Simulation summary

## Sb2SeTe2, neutral antisite Te on the Sb sublattice (next to 2 Se and 4 Te) in a sheet, calculated in a cell of 20 atoms
rVV10 results
E_vac − EF: 4.67 eV

## CaZn2Al2 (I4/mmm), (100) facet, slab thickness = 8.2 Å
HSE06 results
remark: doubtful
E_vac − EF: 3.91 eV

## germanium(II) telluride, As replacing Te (2-fold site) in a sheet, substituted fraction x = 1/16
HSE06 results
E_vac − EF: 4.78 eV

## SrBiAs (Cmcm), (001) facet, slab thickness = 4.3 Å
r2SCAN results
E_vac − EF: 4.04 eV